Computed values

We ran HSE06-D3(BJ) on the band of the Hf-O stretch of OH bonded to Hf (one mode per cell) at the reacting site after the step (O)2HfCl2* + H2O → (O)2HfCl(OH)* + HCl (earlier: HfCl4 binds at O-H and loses Cl as HCl, then the grafted group loses Cl as HCl to another O-H) on amorphous SiO2 with 4.1 OH per nm² (1.5 nm² cell) (remark: one small patch, and a learned potential made the glass; the product may have lower forms) and found that its average length of the bonds undergoing the stretching vibration is 1.894 Å.
We ran rev-vdW-DF2 on the band of the antisymmetric Zn-O stretch of O bonded to Hf and two Zn (one mode per cell) at the reacting site after the step O-H* + O-HfCl3* → (O)2HfCl2* + HCl (earlier: HfCl4 binds at O-H and loses Cl as HCl) on amorphous InGaZnO4 with 6.9 OH per nm² (1.2 nm² cell) (remark: one small patch, and a learned potential made the glass; the product may have lower forms) and found that its average length of the bonds undergoing the stretching vibration is 1.968 Å.